diamond(110) covered with H, neutral Sn atom on C's site, surface supercell of 1.07 nm² by ωB97M-V//r2SCAN+rVV10 (remark: r2SCAN+rVV10 missed its lab check; includes a rearrangement of the surface) → segregation energy from the fifth atomic layer to the top atomic layer (negative if favourable) -7.50 eV, segregation energy from the fifth atomic layer to the second atomic layer (negative if favourable) -2.92 eV, segregation energy from the fifth atomic layer to the third atomic layer (negative if favourable) -0.66 eV, segregation energy from the fifth atomic layer to the fourth atomic layer (negative if favourable) -0.15 eV